DFT results

At the PET-MAD-S 1.6 (machine-learned potential) level, hexagonal TaSnSe₂ (P6̄m2) shows an elastic constant C44 of 7.00 GPa and a νH of 0.323.

At the MACE-MPA-0 (machine-learned potential) level, Na2CdZrO4 (I-4) shows an elastic constant C44 of 30.43 GPa, a νH of 0.349, a polycrystalline P-wave velocity of 4.349 km/s, a polycrystalline shear wave velocity of 2.092 km/s and a Debye temperature ΘD from the average sound velocity of 273.6 K.

At the LDA level, cubic Sr₂AuP (Fm3̄m) shows an elastic constant C44 of 27.50 GPa, a νH of 0.256, a polycrystalline P-wave velocity of 3.849 km/s, a polycrystalline shear wave velocity of 2.205 km/s and a Debye temperature ΘD from the average sound velocity of 251.4 K.

At the PET-OMat-S (machine-learned potential) level, Ni2RhAl (P4/mmm) shows an elastic constant C44 of 113.1 GPa and a νH of 0.336.